Ba4Si2Se7S (space group Pm) / r2SCAN meta-GGA / electron effective mass m*: 0.63 m0
Ga7NAs6 (space group R3m) / r²SCAN+SOC (remark: doubtful: it includes the strain energy of another functional's geometry) / E_form: -0.3 eV/atom
ordered In0.25Ga0.5Al0.25Sb0.5As0.5 (space group Cm) / DFT-LDA / polycrystalline transverse sound velocity: 2.532 km s⁻¹ / Debye temperature ΘD from the average sound velocity: 281.8 K
HZnOF (space group Pnma), applied [100]–[010] shear of +3% / DFT (PBEsol) / minimum optical phonon frequency ω_min at the Γ point (imaginary modes negative): 63.09 1/cm
CsNaS (space group P4/nmm) / AM05 / calculated bandgap: 2.5 eV
Ge3SiO8 (space group Pmmm) / WC / average volume per atom: 9 Å³/atom
B3AlP3Sb (space group Cm) / HSE06 hybrid DFT / average of the 4 shortest interatomic distances from the B site: 2.092 Å
Au4ZrS4 (space group I-42m) / DFT (PBEsol) / average volume per atom: 22 Å³/atom